Fe3CoNi6 (space group P2_1/m, #11); DFT (PBEsol); magnetic moment: 1.3 Bohr magnetons per atom
Y3NiCu2Al3 (space group P31m, #157), neutral V_Al, supercell size: 27 atoms; r2SCAN+SOC; DOS near EF (about ±0.4 eV): 0.678 states/eV per atom
ordered YPt2In0.5Ga1.5 (space group P-4m2, #115), neutral V_Ga (5-fold site), 30-atom supercell, referenced to the pure elements; hybrid DFT (HSE06) (remark: doubtful: it includes the strain energy of another functional's geometry); E_form: 2.2 eV
BaCaPdO3 (space group C2/c); revTPSS; calculated band-gap energy: 0.3 eV
A15 Ta3Au (space group Pm-3n); OFR2; DOS near EF (about ±0.4 eV): 1.111 states/eV per atom
ordered Cd0.5Zn0.5Si0.5Ge0.5As2 (space group I-4, #82); sX-LDA; mean atomic volume: 23 Å^3/atom
Rh4Ni (space group R-3m, #166); MACE-MPA-0 (machine-learned potential) (remark: without LO-TO splitting); maximum zone-center phonon frequency (no LO-TO splitting): 246 cm^-1
Ti2Os3RuSi2 (space group Pn-3m, #224); MS-PBEl; E_mix (ref. TiRu2Si and TiOs2Si, both Fm-3m): -0.975 meV atom⁻¹
LaYAl2 (space group P4/mmm, #123); DFT (PBEsol) (remark: without LO-TO splitting); maximum zone-center phonon frequency (no LO-TO splitting): 222 cm^-1
(11-20) cubic stannous telluride surface, 13.3 Å thick layer; DFT (r2SCAN); E_vac − E_CBM: 4.0 eV [experimental value: SnTe (cubic, Fm-3m): electron affinity 4.5 eV (298 K)]
V15Pt (space group Pm-3m, #221), neutral v_V (site 1 of 4), 32-site supercell, μ_V at the V-rich limit; DFT (PBEsol); E_form: 2.9 eV
Hf6N5 (space group C2/m), (110) surface, 4.6 Å film; r2SCAN+rVV10; work function Φ: 3.7 eV
Nb2VAu2 (space group I4/mmm, #139), Mn_V, substitution level 1/5; DFT-LDA; DOS near EF (about ±0.4 eV): 0.747 states/eV per atom
NiSeO3 (space group Pnma), (100) surface, 5.8 Å film; HISS (remark: not the ground state); IP: 8.3 eV
PS2 (space group P-3m1, #164); PBEsol+D3(BJ); mean atomic volume: 16 Å^3/atom
rock-salt CrN (space group Fm-3m), Pd substituting for Cr, 1 in 16; optB86b-vdW (remark: not the ground state; doubtful); total spin moment per cell: 30.67 μB
Th2S2SeH2, Te_Se in a sheet, substitution level 1/4; hybrid DFT (HSE06); IP: 7.8 eV
TaMo3S4Se4 (space group P1, #1), Te_Se (site 3 of 4), substitution level 1/8; BEEF-vdW; DOS near EF (about ±0.4 eV): 0.313 states/eV per atom
TiCoAl (space group Cmcm); SevenNet-0 (machine-learned potential); bulk modulus: 162 GPa
Co2AgAl4 (space group R-3m, #166); DFT (PBEsol); bulk modulus: 127 GPa
In2AlP3 (space group Cmc21), (110) surface, 11.9 Å film; hybrid DFT (HSE06); specific surface energy: 0.7 J/m2
scandium monogermanide (ScGe) (space group Pnma, #62), neutral Sc_i, 32-site supercell, μ_Sc at the Sc-rich limit; DFT (PBEsol); E_form: 4.4 eV
HfPdIn (space group P-62m, #189); PET-OMAD-S (machine-learned potential); elastic stiffness coefficient c44: 80.52 GPa; Poisson's ratio νH in the Hill approximation: 0.343; polycrystalline longitudinal sound velocity: 4.033 km/s; polycrystalline transverse sound velocity: 1.971 km/s; Debye temperature ΘD from the average sound velocity: 248.7 K
ordered In0.4Ga0.4Al0.2Sb (space group I-4m2, #119); hybrid DFT (HSE06); calculated band-gap energy: 0.7 eV